Simulation summary

HSE06 on r2SCAN geometries run on a-InGaZnO4, O atom (bonded to 1 In and 2 Ga; 3.58 Å from the defect) at an O vacancy (charge +2; the missing O was bonded to 1 In, 1 Ga and 2 Zn; nearest metals Ga at 2.0 Å, Zn at 2.1 Å, Zn at 2.2 Å, In at 2.4 Å and Ga at 3.5 Å) (remark: such values missed their lab check; a learned potential made the glass) finished: C_Q(¹⁷O) = 5.35 MHz